Simulation summary

Task: estimate the HSE06 result for a magnesium-on-silicon substitution in zinc-blende carborundum (3C polytype, charge -1, spin 1/2, about C3v symmetry, nucleus: Si with 4 C at 1.82 to 1.90 Å, 3.78 Å from the atom with the most spin, mean of 6 alike) (remark: the isotropic part lacks core polarization).
Answer: ²⁹Si a_iso 2.60 MHz and axial component b of the ²⁹Si hyperfine tensor (A∥ = a + 2b) -0.22 MHz